Calculated properties

tetragonal Cs3Pb2F11 (I4/mmm) | r²SCAN | formation energy -2.55 eV/atom
Zn displaced from its lattice site in GaN at +1% strain | PBEsol Born-Oppenheimer dynamics with relativistic knock-on kinematics | least electron energy that displaces 296 keV
HfO2 defect structure 020493 (monoclinic, atoms added: 2 Ti + 2 H, atoms removed: 2 Hf) | Our DFT code (PBEsol) | energy from the start -0.56 eV
cubic rubidium tantalate | r²SCAN | density 7.96 g/cm³ | energy above competing phases 24 meV/atom | cohesive energy 6.28 eV/atom
400 °C-annealed InAs with a GaAs content of 47% and zinc doping of 10^16.1 cm⁻³ (growth conditions: 750 °C, anion share 0.75, 10^−1 bar hydrogen) | VASP (PBEsol) | log10 of the holes per cm³ 18.05 | acceptor level 0.0181 eV | log10 of the solubility per cm³ 20.66 | supersaturation -1.40 eV
Ca11Te9Cl4 (R-3m) | r2SCAN+rVV10 | density 3.96 g/cm³ | energy above competing phases 13 meV/atom | cohesive energy 4.29 eV/atom
monoclinic Y2Rh2Al (C2/c), (11-1) surface plane | RPBE | adsorption energy of whole N2 in RPBE -0.82 eV
hexagonal Ca3Ag2Si4 (P-62m) | r²SCAN | magnetic moment 0.00 μB/atom
CdI2-type iron dibromide | r2SCAN+rVV10 | calculated band gap 0.79 eV
+0.6%-strained InP with Cd doping of 1×10¹⁵ cm⁻³ | VASP (r2SCAN) | binding energy 42.1 meV | rms radius 2.42 nm
GaIn3As4 system at a strain level of −1 percent | HSE with spin-orbit coupling, exact exchange interpolated by composition | height of the lowest X or L valley 0.594 eV
orthorhombic LuGaGeO5 (Pbam) | r²SCAN | magnetic moment 0.00 μB/atom